Simulation summary

B$_{2}$NP (R3m); SCAN; harmonic average of the effective mass of holes over crystal directions: 0.292 m₀
PbHf$_{2}$Sr$_{3}$O$_{9}$ (P$\bar{3}$m1); revPBE (remark: doubtful); harmonic average of the effective mass of holes over crystal directions: 1.303 m₀
Cd$_{2}$PbSeTe$_{2}$ (Cm); DFT-r2SCAN; harmonic average of the effective mass of holes over crystal directions: 0.624 m₀
PbAu$_{2}$S$_{3}$ (Cc); optB86b-vdW; harmonic average of the effective mass of holes over crystal directions: 0.385 m₀
2H-GaAgO$_{2}$ (P6$_{3}$/mmc), -2.4% isotropic strain within the (0001) plane; DFT-PBE (remark: doubtful); harmonic average of the effective mass of holes over crystal directions: 1.301 m₀
W$_{4}$Se$_{3}$Te$_{5}$ (P3m1), +0.8% isotropic strain within the (0001) plane; rev-vdW-DF2; harmonic average of the effective mass of holes over crystal directions: 1.381 m₀; strain energy: 1.578 meV atom⁻¹; average in-plane stress (σ$_{xx}$ + σ$_{yy}$)/2 (tensile > 0): 1.377 GPa
Mo$_{3}$WS$_{8}$ (Pmm2); vdW-DF-C09; harmonic average of the effective mass of holes over crystal directions: 0.673 m₀
BiSr$_{2}$AsO$_{6}$ (I4/m), -1.5% isotropic strain within the (001) plane; DFT-PBE (remark: doubtful); harmonic average of the effective mass of holes over crystal directions: 1.095 m₀
α-AlLi$_{3}$H$_{6}$; MS2; harmonic average of the effective mass of holes over crystal directions: 1.102 m₀
Mg2PCl (R3m); PBE+D3(BJ) (remark: doubtful); harmonic average of the effective mass of holes over crystal directions: 0.373 m₀
NbTaLi$_{2}$O$_{6}$ (R3), +1.6% isotropic strain within the (0001) plane; DFT (LDA) (remark: doubtful); harmonic average of the effective mass of holes over crystal directions: 2.622 m₀
MgSiN$_{2}$ (R3m), -1.5% isotropic strain within the (0001) plane; rSCAN (remark: doubtful); harmonic average of the effective mass of holes over crystal directions: 0.949 m₀
GaAl$_{2}$In$_{2}$Y$_{3}$N$_{8}$ (Cm), +2.4% [100] uniaxial strain, lateral dimensions fixed; DFT-r2SCAN; harmonic average of the effective mass of holes over crystal directions: 1.351 m₀; strain energy: 6.806 meV atom⁻¹; uniaxial stress σ (positive in tension): 7.317 GPa
LaLiCs$_{2}$Cl$_{6}$ (P4/mmm); DFT-PBE (remark: doubtful); harmonic average of the effective mass of holes over crystal directions: 4.142 m₀
In4TeSeS2, sheet; DFT-PBE; harmonic average of the effective mass of holes over crystal directions: 0.285 m₀
LaCuOSe (P4/nmm), -1.5% biaxial strain in the (110) plane, other dimensions held; DFT-PBEsol; harmonic average of the effective mass of holes over crystal directions: 0.556 m₀; strain energy: 5.203 meV atom⁻¹; average in-plane stress (σ$_{xx}$ + σ$_{yy}$)/2 (tensile > 0): -3.127 GPa; vs measured: LaCuOSe (P4/nmm): hole mass 1.6 m_e (film, 1.7e+21 carriers per cm³, Mg-doped, degenerate, Drude analysis with Hall data, free-carrier absorption)